When the (01$\bar{1}$2) surface plane of Sc$_{4}$Ir$_{3}$Zn [R$\bar{3}$m] (half a plane of Ir termination above 2 Sc) is calculated with DFT (r2SCAN), the specific surface energy is 1.91 J/m2. When the (001) surface of AgO [P21/c] (ending in O over 2 Ag) is calculated with DFT (r2SCAN), the specific surface energy is 1.05 J/m2.